Task: estimate the r2SCAN+rVV10 result for Ti₅Sn₃ [P6₃/mcm].
Answer: shear modulus 55 GPa and tensile modulus 144 GPa

Task: estimate the PET-MAD, by classical dynamics at 300 K result for NaTl-type LiCd [Fd3̄m] (temperature: 600).
Answer: linear CTE at 300 K (MD, universal potential) 31.2 ppm/K

Q: What does r2SCAN give for Hf₂Ta₂C₃ [C2/m]?
A: The calculated density is 13.48 g/cm3, the signed distance to the hull of all other phases (positive above) is 39 meV/atom, the cohesive energy of the solid is 8.24 eV atom⁻¹ and the density of states at the Fermi energy is 0.28 per eV per atom.

Task: estimate the r2SCAN result for SrCaZn [Pnma] (remark: the magnetic order is undecided).
Answer: magnetization M 0.06 μ_B/atom

Q: What does r2SCAN give for calcium ferrite-type strontium scandate?
A: The high-frequency dielectric constant ε_∞ (r2SCAN) is 4.19.

Task: estimate the r2SCAN+DMFT at 600 K with no U on the anions, paramagnetic, from the conductivity under 0.5 eV result for MgTi₅N₆ [C2/m].
Answer: effective plasma frequency ω_p from the DMFT optical spectral weight below 0.5 eV 5.09 eV

Task: estimate the r2SCAN, harmonic result for pyrite-type zinc diselenide.
Answer: largest phonon wavenumber at the r2SCAN level 274 cm⁻¹, r2SCAN minimum phonon frequency ω_min over cell-doubling modes (< 0 if imaginary) 53 cm⁻¹ and ratio of the upper to the lower edge of the first phononic band gap (r2SCAN, 1 if gapless) 1.478

Experimentally, RbBr (Fm-3m) has a formation enthalpy of -394.6 kJ/mol (cubic, 298 K).
Q: What does r2SCAN give for rock-salt RbBr [Fm-3m]?
A: The formation energy is -1.99 eV atom⁻¹.

Task: estimate the r2SCAN result for the (110) face of BaMg₅Al₂ [Immm].
Answer: work function Φ 2.86 eV

Task: estimate the r2SCAN result for the (001) face of Bi₃ScS₆ [P2₁/m].
Answer: surface energy per unit area 0.31 J m⁻²

Task: estimate the the Boltzmann equation for a metal (r2SCAN, scaled by Ziman's formula, with PBEsol's spin-orbit correction) result for CaAu₂Si₂ [I4/mmm].
Answer: phonon-limited resistivity at 77 K from the Ziman formula (r2SCAN, including any spin-orbit correction) 2.69 uOhm cm

Q: What does r2SCAN give for ErNi₂Ge₂ [I4/mmm]?
A: The minimum plasma energy ħω_p over all directions is 4.47 eV, the maximum plasma frequency over all directions is 5.88 eV, the ω_p,a is 4.47 eV, the unscreened plasma frequency along b is 4.47 eV, the plasma frequency along the c axis is 5.88 eV and the root-mean-square Fermi speed ⟨v_F²⟩^(1/2) is 4.97 10⁵ m/s.

Q: What does HSE06 give for strontium metaborate [Pbcn]?
A: The calculated band gap is 6.84 eV.

Q: What does r2SCAN, from the optical spectrum give for ThCr2Si2-type LaCo₂Si₂ [I4/mmm]?
A: The ω_p,intra is 3.67 eV.

Q: What does r2SCAN give for BaCuBi [P6₃/mmc]?
A: The magnetization M is 0.00 μ_B/atom.

Task: estimate the r2SCAN result for Mn₃Co₄Ge [I4/mmm].
Answer: calculated density 8.15 g/cm3, signed distance to the hull of all other phases (positive above) 141 meV/atom, cohesive energy of the solid 4.15 eV atom⁻¹ and density of states at the Fermi energy 0.48 per eV per atom

Q: What does r2SCAN give for the (111̄) face of neodymium tantalate [P2/c]?
A: The surface energy per unit area is 0.88 J m⁻².

Q: What does r2SCAN give for the (211) face of TiW₈ [I4/mmm]?
A: The work function Φ is 4.39 eV.

Q: What does r2SCAN+rVV10 give for 2H-molybdenum(IV) sulfide [P6₃/mmc]?
A: The magnetization M is 0.00 μ_B/atom.

Task: estimate the G0W0 with spin-orbit coupling result for Lu₃AlO₆ [R3̄].
Answer: calculated band gap 6.65 eV

Task: estimate the r2SCAN result for Cu2Ga2Se3S [C2].
Answer: largest eigenvalue of κ_lat (r2SCAN, phonon BTE, T = 300 K) 7.46 W m-1 K-1

Task: estimate the r2SCAN result for LaFeRhSi₂ [P4/nmm].
Answer: calculated band gap 0.00 eV

Task: estimate the r2SCAN result for the (001) face of ScReAl [Imma].
Answer: work function Φ 3.84 eV

Q: What does r2SCAN give for the (101) surface of Ba3Lu2O6 [I4/mmm]?
A: The surface energy per unit area is 0.75 J m⁻².